{"compound": "Mn2CoGe", "space_group": "P4/mmm, No. 123", "method": "DFT-HSE06", "remark": "doubtful: it relaxed to a cell whose proportions differ from the given one's by over 8%", "elastic tensor component C13 [GPa]": 53.01, "elastic tensor component C33 [GPa]": 105.2, "elastic tensor component C44 [GPa]": 79.82, "maximum atom-resolved spin moment [μB]": 4.236, "Poisson's ratio (Hill)": 0.193, "longitudinal acoustic velocity (polycrystalline average) [km/s]": 4.819}
{"compound": "ordered Sn0.5Ge0.5InP2", "space_group": "Fmm2, No. 42", "system": "-3% biaxial strain parallel to (001)", "method": "DFT (LDA)", "DOS near EF (about ±0.2 eV) [states/eV per atom]": 0.167}